## rhombohedral Be$_3$Ta (R$\bar{3}$m), spin-orbit: if heavy
the bands' velocities (r2SCAN, with PBEsol's spin-orbit correction) results
plasma energy in r2SCAN, with any correction for spin-orbit coupling: 3.49 eV

## tetragonal Ga$_2$InLi (P4/mmm)
r2SCAN meta-GGA results
volume: 18.4 Å³/atom

## (11$\bar{2}$0) rhombohedral Sc$_4$Nd$_3$CaTe$_8$ surface (R3m)
r2SCAN meta-GGA results
work function: 3.15 eV

## (0001) trigonal PtMgTeO$_6$ surface (P$\bar{3}$1c)
r2SCAN meta-GGA results
ionization energy: 7.86 eV

## Cs2HgGe (Cmcm)
r2SCAN meta-GGA results
density: 5.40 g/cm³
energy above competing phases: 29 meV/atom
cohesive energy: 1.68 eV/atom

## orthorhombic CuKO$_2$ (Cmcm), temperature: 300
HSE06 hybrid DFT results
lattice thermal conductivity in its best direction at 300 K by the Boltzmann equation in HSE06: 14.83 W/(m K)
mean lattice thermal conductivity with one isotope of each element at 300 K by the Boltzmann equation in HSE06: 6.59 W/(m K)
share of the heat-carrying phonons' scattering that is by four-phonon collisions at 300 K by the Boltzmann equation in HSE06: 16.0 %
free path beyond which half of the heat is carried at 300 K by the Boltzmann equation in HSE06: 8.1 nm
lattice thermal conductivity along a at 300 K by the Boltzmann equation in HSE06: 1.81 W/(m K)
lattice thermal conductivity along b at 300 K by the Boltzmann equation in HSE06: 2.86 W/(m K)

## Sc5Bi4Te (I4/m)
the Boltzmann equation for a metal (on r2SCAN's electron-phonon coupling, with PBEsol's spin-orbit correction) results
mean free path of electrons at 300 K in r2SCAN, with any correction for spin-orbit coupling: 11.1 nm
phonon-limited resistivity at 300 K in r2SCAN, with any correction for spin-orbit coupling: 27.48 μΩ cm
resistivity at 300 K of a square wire 8 nm wide in r2SCAN, with any correction for spin-orbit coupling: 47.9 μΩ cm
Drude lifetime of the electrons at 300 K in r2SCAN, with any correction for spin-orbit coupling: 20.6 fs
ratio of the highest to the lowest resistivity by direction: 1.04
phonon-limited resistivity at 300 K along the best direction: 27.17 μΩ cm

## hexagonal Sr$_2$BaPN (P6$_3$/mmc)
r2SCAN with the gap of HSE06, with independent particles results
film's extinction coefficient k at 248 nm: 2.11
film's refractive index n at 248 nm: 2.16

## IrV2O6 (P42/mnm)
r2SCAN meta-GGA results
shear modulus: 99 GPa
Young's modulus: 264 GPa

## (01$\bar{1}$1) glaserite-type Mo$_2$NaK$_3$O$_8$ surface (P$\bar{3}$m1)
r2SCAN+rVV10 results
ionization energy: 5.45 eV

## rhombohedral Nb$_4$C$_3$O$_2$ (R$\bar{3}$m)
r2SCAN meta-GGA results
energy above competing phases: 83 meV/atom
states at Fermi level: 0.32 per eV per atom

## tetragonal HfCN$_2$F$_2$ (P4/mmm)
r2SCANh results
volume: 18.5 Å³/atom

## orthorhombic PdAg$_2$O$_3$ (Imma)
r2SCAN meta-GGA results
density: 6.07 g/cm³
energy above competing phases: 226 meV/atom
cohesive energy: 3.17 eV/atom

## orthorhombic Sn$_2$ZrO$_6$ (Cmmm)
r2SCAN meta-GGA results
mean linear thermal expansion at 300 K in the full quasi-harmonic approximation by r2SCAN: 3.2 10⁻⁶/K
share of the positive part of the expansion at 300 K that modes with a negative Grüneisen parameter cancel, by r2SCAN: 21 %
ratio of the lattice thermal conductivity to the linear expansion at 300 K in r2SCAN: 7.80 MW/m

## trigonal Al$_2$Be$_2$MgN$_4$ (P$\bar{3}$m1)
HSE06 hybrid DFT results
remark: without LO-TO splitting
highest zone-center phonon frequency: 1029 cm-1

## monoclinic Bi$_2$O$_5$ (C2/c)
r2SCAN+rVV10 results
density: 8.87 g/cm³
energy above competing phases: 209 meV/atom
cohesive energy: 3.53 eV/atom

## cubic UPbRb$_2$O$_6$ (Fm$\bar{3}$m)
HSE06 hybrid DFT results
theoretical least direct gap: 2.97 eV
density: 7.67 g/cm³
energy above competing phases: 44 meV/atom

## cubic AlPtTa$_6$ (Pm$\bar{3}$)
r2SCAN meta-GGA results
net magnetic moment: 0.00 μB/atom

## orthorhombic PtZnCu$_2$O$_4$ (Cmmm)
r2SCAN+U results
shear modulus: 34 GPa
Young's modulus: 96 GPa

## orthorhombic TaPo$_2$Te$_3$ (Cmcm)
vdW-DF-cx results
remark: with spin-orbit coupling
energy above competing phases: 88 meV/atom

## orthorhombic Y$_3$NaSe$_4$ (Cmmm)
r2SCAN meta-GGA results
density: 5.19 g/cm³
energy above competing phases: -1 meV/atom
cohesive energy: 4.95 eV/atom
states at Fermi level: 0.34 per eV per atom

## tetragonal InTlRb$_2$Se$_4$ (I$\bar{4}$2m), temperature: 600, bands: hse06, doping: 19
r2SCAN's bands fitted to HSE06's (with spin-orbit coupling) results
band gap of the bands used, in HSE06 with spin-orbit coupling, negative for an overlap: 2.07 eV

## (2$\bar{1}$$\bar{1}$6) rhombohedral BiLa$_6$Ca$_3$P$_2$S$_6$ surface (R$\bar{3}$)
r2SCAN meta-GGA results
work function: 2.55 eV

## (11$\bar{2}$4) hexagonal NbTiB$_4$ surface (P6/mmm)
DFT (PBEsol) results
surface energy: 3.01 J/m2

## orthorhombic CoMnW$_2$B$_2$ (Pmn2$_1$)
r2SCAN meta-GGA results
net magnetic moment: 0.00 μB/atom

## trigonal WBSe$_3$ (P$\bar{3}$m1)
r2SCAN+rVV10 results
theoretical least direct gap: 1.70 eV

## cubic Sn$_2$Ag$_3$Ge$_3$P$_6$ (I$\bar{4}$3m)
r2SCAN+rVV10 results
bulk modulus: 74 GPa

## (111) cubic ordered Mg$_{0.25}$Cd$_{0.75}$ surface (Pm$\bar{3}$m)
r2SCAN meta-GGA results
work function: 3.99 eV

## (001) monoclinic AuK$_2$AsS$_4$ surface (P2$_1$/m)
r2SCAN+rVV10 results
surface energy: 0.32 J/m2

## monoclinic Sc$_6$C$_2$O$_2$N (C2/m)
phonons alone in PBEsol, at 300 K results
mean free path of electrons at 300 K: 14.3 nm

## triclinic Bi$_6$Ba$_8$O$_{21}$ (P$\bar{1}$)
r2SCAN meta-GGA results
net magnetic moment: 0.00 μB/atom

## Co2InP (Pmmn)
r2SCAN meta-GGA results
shear modulus: 79 GPa
Young's modulus: 202 GPa